[PET-OMAD-S (machine-learned potential)] LiAgZn2 intermetallic (space group No. 225): formation energy per atom = -0.18 eV per atom